First-principles data

HSE03 gives the (001) filled β-Mn-type Mo3Pd2N surface (8.5 Å film) (remark: doubtful: it includes the strain energy of another functional's geometry) a surface energy σ of 2.71 J m⁻².

r2SCAN+SOC predicts that the (100) ordered Hf0.5Zr0.5NbSn surface (space group I4mm, tetragonal) (4.0 Å film) (remark: doubtful: it includes the strain energy of another functional's geometry) has a surface energy σ of 1.97 J m⁻².

r2SCAN predicts that the (110) surface of In2AlAs3 (space group C2221) (16.9 Å film) (remark: doubtful: it includes the strain energy of another functional's geometry) has a surface energy σ of 0.95 J m⁻².

WC predicts that the (100) surface of HPN2 (space group P212121) (9.3 Å film) (remark: doubtful: it includes the strain energy of another functional's geometry) has a surface energy σ of 1.96 J m⁻².